Calculated properties

* BaAu2In [R-3m], Sr substituting for Ba, 1 in 8: SG4 density of states within about 0.4 eV of the Fermi energy 0.541 states/eV per atom
* BaCuAlSi<sub>2</sub> [I-4m2, no. 119]: DFT (PBEsol) formation enthalpy -0.3 eV atom⁻¹
* Zr<sub>2</sub>Co<sub>2</sub>Al (100) [Immm, no. 71], 6.0 Å slab: HSE06 hybrid DFT theoretical band gap 0.0 eV
* Hf<sub>3</sub>CoGe<sub>2</sub> [Pnma, no. 62]: PET-OMat-S (machine-learned potential) lowest zone-center optical phonon frequency (negative if imaginary) 40.34 cm-1
* beta-osmium tetraphosphide: DFT (PBEsol) formation enthalpy -0.5 eV atom⁻¹
* NiAgSe3 [C2/m], (010) surface, 11.6 Å film: DFT-LDA density of states within about 0.2 eV of the Fermi energy 0.689 states/eV per atom
* Pu<sub>2</sub>Ni<sub>2</sub>In (100) [P4/mbm, no. 127], 10.6 Å slab: DFT (PBEsol) (remark: not the ground state; doubtful) density of states within about 0.2 eV of the Fermi energy 3.386 states/eV per atom, spin polarization near the Fermi level 82.55 %
* B2 iron monosilicide, substitutional germanium on the iron site, site fraction 1/16: DFT (PBEsol) density of states within about 0.4 eV of the Fermi energy 0.601 states/eV per atom
* Ta<sub>8</sub>CuAuAl<sub>2</sub> [P422, no. 89]: PET-MAD-S 1.6 (machine-learned potential) average volume per atom 17 Å^3/atom
* ZrPtGa<sub>2</sub> (001) [Pnma, no. 62], 9.8 Å slab: DFT (PBEsol) E<sub>vac</sub> − E<sub>F</sub> 4.0 eV
* NiSe [R-3m], sheet, 3 layers: HSE06+D3(BJ) density of states within about 0.2 eV of the Fermi energy 0.542 states/eV per atom
* Hg<sub>2</sub>Zn<sub>3</sub>SeTe<sub>4</sub> (11-20) [R3m, no. 160], 4.4 Å slab: HISS (remark: doubtful: it includes the strain energy of another functional's geometry) surface formation energy 0.2 J/m²
* Ca<sub>2</sub>Mg<sub>2</sub>SiGe [Imma, no. 74]: revPBE0 theoretical band gap 1.2 eV
* TiMo<sub>3</sub>S<sub>2</sub>Se<sub>6</sub> [Cm, no. 8]: HSE12s density of states within about 0.4 eV of the Fermi energy 0.186 states/eV per atom
* SrCaNiZn (11-20) [R3m, no. 160], 8.3 Å slab: MACE-MPA-0 (machine-learned potential) surface formation energy 0.6 J/m²
* Ti4GaGeN2 [P-6m2]: r2SCAN meta-GGA a-axis lattice constant 3.007 Å, unit cell dimension c 13.09 Å
* PdSe<sub>6</sub>I<sub>2</sub> [P-1, no. 2], 2D sheet, number of layers: 1: rVV10 (remark: doubtful: it relaxed to a cell whose proportions differ from the given one's by over 8%) valence band maximum below the vacuum level 5.6 eV
* CaNi4Al8 [C2/m], neutral Al vacancy (14-fold site), 26-atom cell: r²SCAN-L density of states within about 0.4 eV of the Fermi energy 0.381 states/eV per atom
* Gd2Au2Sn [P4/mbm], Bi substituting for Sn, 1 in 6: BEEF-vdW density of states within about 0.4 eV of the Fermi energy 1.395 states/eV per atom, spin polarization near the Fermi level -64.65 %, total magnetic moment per cell 84.78 μB, maximum local spin moment 6.755 μB
* SrPdP [P-6m2, no. 187]: SevenNet-0 (machine-learned potential) K<sub>0</sub> 73 GPa
* Ni<sub>3</sub>Ge (100) [Pmmn, no. 59], 8.1 Å slab: r2SCAN meta-GGA ⟨d<sub>NN</sub>⟩ 2.429 Å, geometric slab thickness excluding atomic radii 6.234 Å, separation of the closest pair of atoms 2.409 Å
* Ta<sub>3</sub>Mo (100) [I4/mmm, no. 139], 9.2 Å slab: DFT-LDA (remark: doubtful: it includes the strain energy of another functional's geometry) surface formation energy 3.0 J/m²
* Sc<sub>4</sub>SnC<sub>2</sub>Sb [P-6m2, no. 187]: HSE06 hybrid DFT density of states within about 0.4 eV of the Fermi energy 0.255 states/eV per atom
* BaSnNb<sub>2</sub>O<sub>8</sub> (100) [C2/m, no. 12], 9.0 Å slab: DFT (PBEsol) valence band maximum below the vacuum level 6.0 eV
* Mn<sub>4</sub>Fe<sub>2</sub>GeSi [P-4m2, no. 115], neutral germanium antisite on the manganese site (site 1 of 3), 32-atom host supercell: r2SCAN meta-GGA mean outward relaxation of the nearest neighbours around the defect -0.092 Å, maximum atomic displacement in the host lattice 0.137 Å
* Ba<sub>3</sub>SrTaNbO<sub>9</sub> [P3m1, no. 156]: DFT (PBEsol) (remark: doubtful: the cell and its end members may not have kept one structure) formation energy referenced to the P-3m1 phases of Ba<sub>3</sub>SrNb<sub>2</sub>O<sub>9</sub> and Ba<sub>3</sub>SrTa<sub>2</sub>O<sub>9</sub> -0.169 meV/atom
* HfTa5Mn6 [Cmmm], (010) surface, 19.4 Å film: PET-OMat-S (machine-learned potential) surface formation energy 2.8 J/m²
* Co<sub>2</sub>AlSi<sub>2</sub> [P-3m1, no. 164], substitutional arsenic on the aluminum site, site fraction 1/6: AM05 density of states within about 0.4 eV of the Fermi energy 0.279 states/eV per atom
* Ag<sub>3</sub>Al<sub>2</sub>GaS<sub>6</sub> [P31m, no. 157]: optB86b-vdW formation energy referenced to the P3m1 phases of AgAlS<sub>2</sub> and AgGaS<sub>2</sub> 1.689 meV/atom
* AgHg<sub>2</sub>BS<sub>4</sub> [Pmn2<sub>1</sub>, no. 31], substitutional thallium on the mercury site, site fraction 1/8: DFT-LDA (remark: doubtful: it includes the strain energy of another functional's geometry) substitutional energy 0.7 eV
* La<sub>3</sub>IrPt (110) [C2/m, no. 12], 8.2 Å slab: optPBE-vdW E<sub>vac</sub> − E<sub>F</sub> 3.1 eV
* tantalum(V) oxide (Ta<sub>2</sub>O<sub>5</sub>) [Cmmm, no. 65], substitutional rhenium on the tantalum site, site fraction 1/8: r2SCAN meta-GGA (remark: doubtful) substitutional energy 5.8 eV